Q: What does r2SCAN on HSE06 geometries give for a defect pair of indium incorporated on the gallium sublattice and manganese incorporated on the gallium sublattice (InGa–MnGa) in GaN (charge +1, spin 3/2, about C1 symmetry, nucleus: Ga with 4 N at 1.93 to 2.00 Å, 3.15 Å from the atom with the most spin)?
A: The ⁶⁹Ga quadrupolar coupling constant CQ is 15.5 MHz and the Voronoi atomic spin population ρ is 0.007 electrons.